Computed values

Crystal; Symmetry; Case; Functional; Remark; Result
indium gallium oxide (amorphous, 2 In per 1 Ga); -; "Ga atom (bonded to 5 O; 3.35 Å from the defect) at an O vacancy (charge +2; the missing O was bonded to 4 In; nearest metals In at 2.1 Å, In at 2.2 Å, In at 2.4 Å, In at 2.7 Å and In at 3.2 Å)"; LAK on r²SCAN geometries; "such values missed their lab check; a learned potential made the glass"; NQCC C_Q for Ga-71 -25.9 MHz
homogeneous gas reaction in which GeH2Cl2 and SiH4 swap ligands to yield GeH3Cl and SiH3Cl; -; -; CCSD(T)//ωB97X-D3(BJ); not checked against measurements; ΔH_rxn at 298 K -17.5 kJ mol⁻¹
clean Ta-terminated θ-TaN(0001); -; ordered monolayer of the carboxylic acid C13H26O2 (R-COOH → RCOO* + ½ H2, R = dodecyl), 4.48 × 10¹⁴ molecules/cm², 1 per cell; rev-vdW-DF2; "this kind of calculation missed its lab check; such changes were mostly too negative; a carboxylate has bent over, and binds through its carbon too"; work-function modification Δϕ due to the coating -2.36 eV
transition state of the gas-phase abstraction Cu(P(CH3)3)Cp + H → Cu(P(CH2)(CH3)2)Cp + H2; -; doublet-state reaction; ωB97X-D3(BJ); -; "unsigned imaginary frequency νi 1508 cm-1; total Hirshfeld charge of the reactant 1 fragment 0.03 e; summed atomic spin populations Σρ_spin of the reactant 1 fragment 0.59"
initially unpassivated ZrN(100) with hydrogen adsorbed to an areal density of 1.2 atoms/nm²; -; reaction 1/2 H2(g) → H(surface), 0.84 nm^2 surface supercell; rev-vdW-DF2//r²SCAN+rVV10; not checked against measurements; average reaction energy from zero to this coverage -0.09 eV
non-crystalline In–Ga–Zn oxide with [In]:[Ga]:[Zn] = 3:2:1; -; In atom (bonded to 6 O at 2.11 to 2.35 Å), defect-free, melt-quenched sample 6; HSE06 on r²SCAN geometries; "such values missed their lab check, which had only other elements; a learned potential made the glass"; ¹¹⁵In quadrupole coupling C_Q (eQV_zz/h) -211 MHz
MoC; P-6m2; interstitial F, most stable site, F next to 3 Mo and 6 C; r²SCAN; -; "lowest of the three local vibrational mode energies of F (host atoms fixed) 43 meV; F vibrational energy ħω (middle of three modes, frozen host lattice) 97 meV; vibrational quantum hν of F in a rigid host (stiffest of three modes) 97 meV"
reaction Cu(hfac)(vtms)* → Cu(hfac)* + vtms* on Al-terminated θ-CuAl2(001) precovered with 1.6 hfac per nm²; -; 1.83 nm² cell, hfac: hexafluoroacetylacetonate, vtms: vinyltrimethylsilane, SiC5H12; r²SCAN+rVV10//rev-vdW-DF2; "the same calculation in rev-vdW-DF2 missed its lab check on clean surfaces' barriers; the surface itself rearranges; the layer rearranges into a higher form than its reference, and a lower one may exist; further bonds break past the saddle"; "energy barrier for the surface reaction from the adsorbed initial state 1.18 eV; saddle-point energy with respect to the gaseous reactant -1.72 eV"